HSE run on CrBF4Cl (C2/m) finished: max. abs. magnetic moment per Cr atom (within atomic spheres) = 3.17 μB
r²SCAN run on Ga2CaGe2 (P-3m1) finished: elastic stiffness constant C11 = 113 GPa, elastic stiffness constant C12 = 44.6 GPa, elastic stiffness constant C13 = 31.1 GPa, elastic stiffness constant C33 = 87.0 GPa, elastic stiffness constant C44 = 3.5 GPa, elastic stiffness constant C14 = -4.0 GPa
r²SCAN run on Pt5RhNi6 (Immm) finished: magnetic polarization J = 0.61 T, spin polarization ratio at the Fermi level = -62 %
r²SCAN run on InCu2Ce (Fm-3m) finished: occupation n_5s per In atom = 1.2, indium 5s band centre (filled states only, Fermi level at zero) = -5.69 eV, occupation n_5p per In atom = 2.4, indium 5p band centre (filled states only, Fermi level at zero) = -2.16 eV